According to r²SCAN, Y6Se5S (C2/m) has an average Bader volume per Y atom of 16.1 Å^3, an average Bader volume per Se atom of 31.7 Å^3 and an average Bader volume per S atom of 27.6 Å^3.
At the r²SCAN+rVV10 level, Rb3KCe2Se6 (C2/m) shows an average Bader volume per Rb atom of 29.5 Å^3, an average Bader volume per K atom of 20.9 Å^3, an average Bader volume per Ce atom of 20.2 Å^3 and an average Bader volume per Se atom of 40.9 Å^3.
According to r²SCAN, HfZr4C5 (#139) has an average Bader volume per Hf atom of 11.4 Å^3, an average Bader volume per Zr atom of 11.4 Å^3 and an average Bader volume per C atom of 14.5 Å^3.
According to r²SCAN, Sr2Au7Ga (#115) has an average Bader volume per Sr atom of 18.7 Å^3, an average Bader volume per Au atom of 24.3 Å^3 and an average Bader volume per Ga atom of 16.9 Å^3.
At the r²SCAN+rVV10 level, Cu2GaTe3 (#9) shows an average Bader volume per Cu atom of 16.5 Å^3, an average Bader volume per Ga atom of 18.1 Å^3 and an average Bader volume per Te atom of 35.0 Å^3.
According to r²SCAN, nickel diiodate (#4) has an average Bader volume per Ni atom of 8.8 Å^3, an average Bader volume per I atom of 16.3 Å^3 and an average Bader volume per O atom of 14.9 Å^3.
At the r²SCAN level, VPd6Pt2 (#69) shows an average Bader volume per V atom of 9.3 Å^3, an average Bader volume per Pd atom of 14.9 Å^3 and an average Bader volume per Pt atom of 16.9 Å^3.
At the r²SCAN level, Y2CoGe6 (Amm2) shows an average Bader volume per Y atom of 15.4 Å^3, an average Bader volume per Co atom of 14.2 Å^3 and an average Bader volume per Ge atom of 21.2 Å^3.
At the r²SCAN level, AuIrSe2 (R-3m) shows an average Bader volume per Au atom of 29.8 Å^3, an average Bader volume per Ir atom of 17.6 Å^3 and an average Bader volume per Se atom of 20.8 Å^3.
At the r²SCAN+U level, CoFeAlO4 (#76) shows an average Bader volume per Co atom of 8.6 Å^3, an average Bader volume per Fe atom of 9.4 Å^3, an average Bader volume per Al atom of 3.2 Å^3 and an average Bader volume per O atom of 12.2 Å^3.
At the r²SCAN level, La2GeSi (#38) shows an average Bader volume per La atom of 25.6 Å^3, an average Bader volume per Ge atom of 27.6 Å^3 and an average Bader volume per Si atom of 27.1 Å^3.
According to r²SCAN, Zr2Ir3Al (#194) has an average Bader volume per Zr atom of 13.5 Å^3, an average Bader volume per Ir atom of 22.3 Å^3 and an average Bader volume per Al atom of 5.4 Å^3.
According to r²SCAN, Ca2MnRh4Sb3 (P-4m2) has an average Bader volume per Ca atom of 14.1 Å^3, an average Bader volume per Mn atom of 13.9 Å^3, an average Bader volume per Rh atom of 22.5 Å^3 and an average Bader volume per Sb atom of 23.6 Å^3.
At the r²SCAN level, GdIrGe2 (#71) shows an average Bader volume per Gd atom of 17.2 Å^3, an average Bader volume per Ir atom of 22.7 Å^3 and an average Bader volume per Ge atom of 18.4 Å^3.
At the r²SCAN level, Zr2Zn3Al (Fmmm) shows an average Bader volume per Zr atom of 16.0 Å^3, an average Bader volume per Zn atom of 18.8 Å^3 and an average Bader volume per Al atom of 15.1 Å^3.
At the r²SCAN level, LaMnCoC2 (#119) shows an average Bader volume per La atom of 19.9 Å^3, an average Bader volume per Mn atom of 8.9 Å^3, an average Bader volume per Co atom of 9.8 Å^3 and an average Bader volume per C atom of 12.1 Å^3.
According to r²SCAN+U, PtCrTaO6 (#102) has an average Bader volume per Pt atom of 12.3 Å^3, an average Bader volume per Cr atom of 7.7 Å^3, an average Bader volume per Ta atom of 9.0 Å^3 and an average Bader volume per O atom of 11.5 Å^3.
At the r²SCAN level, PbZr2O2 (#139) shows an average Bader volume per Pb atom of 32.3 Å^3, an average Bader volume per Zr atom of 13.4 Å^3 and an average Bader volume per O atom of 11.2 Å^3.
According to r²SCAN, Y(SeO3)Br (#62) has an average Bader volume per Y atom of 13.0 Å^3, an average Bader volume per Se atom of 16.2 Å^3, an average Bader volume per Br atom of 39.0 Å^3 and an average Bader volume per O atom of 16.1 Å^3.
According to r²SCAN, CaEu2V2O8 (#166) has an average Bader volume per Ca atom of 12.9 Å^3, an average Bader volume per Eu atom of 16.7 Å^3, an average Bader volume per V atom of 7.3 Å^3 and an average Bader volume per O atom of 14.2 Å^3.
According to r²SCAN+U, Fe(NH3)2PO4 (#14) has an average Bader volume per Fe atom of 7.8 Å^3, an average Bader volume per P atom of 2.8 Å^3, an average Bader volume per O atom of 15.2 Å^3, an average Bader volume per N atom of 15.0 Å^3 and an average Bader volume per H atom of 3.3 Å^3.
At the r²SCAN+U level, Tl2PbNpF8 (I-4m2) shows an average Bader volume per Tl atom of 28.2 Å^3, an average Bader volume per Pb atom of 22.2 Å^3, an average Bader volume per Np atom of 15.9 Å^3 and an average Bader volume per F atom of 14.8 Å^3.
According to r²SCAN+rVV10, Cs2Th2SnTe6 (#12) has an average Bader volume per Cs atom of 41.1 Å^3, an average Bader volume per Th atom of 24.3 Å^3, an average Bader volume per Sn atom of 26.3 Å^3 and an average Bader volume per Te atom of 50.1 Å^3.
At the r²SCAN level, Rh13Al2 (#2) shows an average Bader volume per Rh atom of 15.0 Å^3 and an average Bader volume per Al atom of 5.5 Å^3.